Calculated properties

[r2SCAN] A15 Fe (space group Pm-3n), neutral Fe vacancy (12-fold site), 32-atom cell: average outward movement of the atoms coordinating the defect site = 0.002 Å, maximum atomic displacement in the host lattice = 0.014 Å
[PET-OMat-S (machine-learned potential)] Ca2Mg10AlGa3 (space group C2) (remark: doubtful: the cell and its end members may not have kept one structure): mixing enthalpy with respect to Immm CaMg5Ga2 and Immm CaMg5Al2 = 3.864 meV per atom
[HSE06] NaYTl2Cl6 (space group R-3), (10-10) surface, 8.7 Å film: calculated band gap E_g = 4.73 eV
[PBEsol] ScFeAl2(110) surface (space group P4/mmm, No. 123), d_slab = 4.1 Å: calculated band gap E_g = 0.00 eV
[SOGGA11] D022 NbPd3 (space group I4/mmm, No. 139), Re_Nb defect, 1 of 9 replaced: electronic density of states near the Fermi level (within about 0.4 eV) = 0.564 states/eV per atom
[r2SCAN+D3(BJ)-ATM] In5Ga2P2As5 (space group Cm), S substituting for P (next to 1 Ga and 3 In), 1 in 6 (remark: doubtful: it includes the strain energy of another functional's geometry): energy of substitution = -0.02 eV
[rev-vdW-DF2] Nb4Sn3(101) surface (space group I4/mmm, No. 139), d_slab = 3.5 Å: calculated band gap E_g = 0.00 eV
[SCAN+rVV10] Ge2Si (space group P31m, No. 157), P_Si defect, 1 of 12 replaced: calculated widest band gap in the vicinity of the Fermi level = 0.262 eV, calculated occupied-unoccupied gap = 0.000 eV
[r2SCAN] Cr2NbMoN4 (space group P3m1, No. 156) (remark: doubtful: a missing or small moment may come from starting with too little spin, or none): electronic density of states near the Fermi level (within about 0.4 eV) = 0.511 states/eV per atom
[r2SCAN] InGa2AlP4 (space group Pmm2, No. 25), Ge_In defect, 1 of 4 replaced: unit-cell parameter a = 3.914 Å, b lattice parameter = 3.927 Å, unit-cell parameter c = 11.14 Å, mean dopant–neighbour distance over the 4 closest atoms = 2.422 Å, relative variation of the volume per atom = -0.956 %
[SevenNet-0 (machine-learned potential)] Ca3Mg2NbO6 (space group C2, No. 5): aggregate shear-wave velocity V_S = 3.718 km/s, elastic-constant Debye temperature T_D = 538.7 K
[HSE06] K2BaCd2Te4 (space group P-1, No. 2), Hg_Cd defect, 1 of 6 replaced: calculated widest band gap in the vicinity of the Fermi level = 1.818 eV, calculated occupied-unoccupied gap = 1.818 eV
[vdW-DF-cx] CsCuF3(101) surface (space group P4/mbm, No. 127), d_slab = 11.7 Å (remark: doubtful: it includes the strain energy of another functional's geometry): E_surf = 0.57 J m⁻²
[r2SCAN+rVV10] Hf2TaSi2 (space group P4/mbm), (100) surface, 6.8 Å film: electronic density of states near the Fermi level (within about 0.2 eV) = 0.760 states/eV per atom
[PET-OMat-S (machine-learned potential)] Hf2RuAl3 (space group R-3m, No. 166), C_i⁰ defect, 24-atom cell, μ_i = μ_i(pure element): formation energy = 1.14 eV
[PBEsol] YZnAsO (space group R-3m, No. 166): elastic-constant Debye temperature T_D = 384.1 K